Simulation summary

formula, space group, method, result
Al4Fe5Mn, "Pmm2, No. 25", r²SCAN, n(Mn 3d) per atom summed over filled states 5.7; band center ε_3d − EF of occupied Mn states -2.75 eV; n(Fe 3d) per atom summed over filled states 6.8; band center ε_3d − EF of occupied Fe states -2.72 eV; n(Al 3p) per atom summed over filled states 2.5; band center ε_3p − EF of occupied Al states -4.12 eV
silver tetrachlorogallate, "I-4, No. 82", r2SCAN+rVV10, n(Ag 4d) per atom summed over filled states 9.9; occupied Ag 4d band center relative to the valence band maximum -1.23 eV; n(Ga 4s) per atom summed over filled states 0.9; occupied Ga 4s band center relative to the valence band maximum -8.32 eV; n(Ga 4p) per atom summed over filled states 1.5; n(Cl 3p) per atom summed over filled states 5.4